r²SCAN gives Ni$_8$CrIn$_7$ (space group I4/mmm) (short dopant–dopant distance) a minimum Cr–Cr separation of 3.199 Å.